First-principles data

the reaction CH2C* → CHC* + H* on Rh(100) by harmonic transition-state theory on rev-vdW-DF2 (remark: this method missed its lab check on barriers) => log10 k_f(200 °C) in s⁻¹ 9.2, log10 k_f(300 °C) in s⁻¹ 9.9, log10 k_f(400 °C) in s⁻¹ 10.4, log10 of the reverse reaction rate per site in s⁻¹ at unit coverages and 300 °C 7.2